Formula; Theory; Remark; Result
non-crystalline Ge37Si5Se58; r2SCAN+rVV10; a learned potential made the glass; "density 4.412 g/cm³; Young's modulus 22.4 GPa; mean coordination 2.81; mean bond length 2.426 Å; formation energy -0.200 eV/atom"
non-crystalline Si5Se50S45; DFT-r2SCAN; a learned potential made the glass; static dielectric constant 6.06
amorphous Sb50Se27S23; r2SCAN+rVV10; a learned potential made the glass; "density 5.009 g/cm³; Young's modulus 21.9 GPa; mean coordination 2.59; mean bond length 2.641 Å; formation energy -0.133 eV/atom"
non-crystalline 71.7Al2O3-17B2O3-11.3SiO2 (mol%); r2SCAN+rVV10; a learned potential made the glass; "density 2.998 g/cm³; Young's modulus 147 GPa; mean coordination of the cations 4.34; mean bond length 1.747 Å; formation energy -3.07 eV/atom"